Q: What does DFT (PBE) give for K2CrSe2 in Cmcm?
A: The largest local moment is 3.24 μ_B, the saturation magnetic polarisation J_s is 0.00 T and the FM stabilisation energy against the most favourable competing order is -143 meV per magnetic atom.